HSE06 predicts that the VIr8 (100) surface [I4/mmm, tetragonal] (8.1 Å film) has a work function φ of 4.61 eV.
HSE03 predicts that a film, in (0001) orientation, of Mn2Bi3 (about 9 Å thick) has a calculated band gap Eg of 0.00 eV.
HSE06 predicts that a V_C^{×} center (next to 6 Ti) in Ti2MoC2Si [P63mc, hexagonal] (48-atom cell, from the pure elements) (remark: doubtful: it includes the strain energy of another functional's geometry) has a ΔEf of 2.16 eV.
r²SCAN+SOC predicts that an Au_Rh center (site 2 of 2) in NbRh [P2/m, monoclinic] (1 in 12) has a substitution energy E_sub of 0.35 eV.
HSE06 gives Ga5Sb3Se3 [Pmm2] a calculated band gap Eg of 0.78 eV.
HSE06 gives the CuBO2 (110) surface [I-42d, tetragonal] (12.2 Å film) a calculated band gap Eg of 2.96 eV.
Stillinger-Weber (force field) gives Cd2Hg2Zn4Se5S3 [Pm, monoclinic] a polycrystalline transverse sound velocity of 2.227 km s⁻¹ and a θD^el of 256.7 K.
HSE06 predicts that Hg substituting for Au in TiAu2Cu [P4/mmm] (1 in 16) has a substitution energy E_sub of 0.48 eV.